We ran HSE06 on MoF6 (Pnma) and found that its calculated E_g^dir is 5.85 eV and its calculated band gap including spin-orbit coupling is 5.83 eV.

We ran HSE06 on Li2Mn(CO3)(PO4) (P2_1/m, monoclinic) and found that its calculated E_g^dir is 2.94 eV.

We ran HSE06 on LiHP2O6 (C2/c, monoclinic) and found that its calculated E_g^dir is 7.81 eV and its calculated band gap including spin-orbit coupling is 7.76 eV.

When CaSbO2Cl (Cmcm) is calculated with HSE06, the calculated E_g^dir is 4.51 eV, the calculated band gap including spin-orbit coupling is 4.35 eV and the calculated minimum direct band gap with spin-orbit coupling is 4.48 eV.

When NaLaCd2O4 (I4/mmm) is calculated with HSE06, the calculated E_g^dir is 1.94 eV and the calculated band gap including spin-orbit coupling is 1.62 eV.

When CaZnF4 (Cmc21) is calculated with HSE06, the calculated E_g^dir is 7.18 eV and the calculated band gap including spin-orbit coupling is 6.87 eV.

We ran HSE06 on Hg2AsCl2 (C2/m, monoclinic) and found that its calculated E_g^dir is 2.75 eV, its calculated band gap including spin-orbit coupling is 2.16 eV and its calculated minimum direct band gap with spin-orbit coupling is 2.74 eV.

We ran r²SCAN+rVV10 on Rb4I3Cl (Cmmm) and found that its calculated E_g^dir is 4.27 eV and its calculated band gap including spin-orbit coupling is 4.01 eV.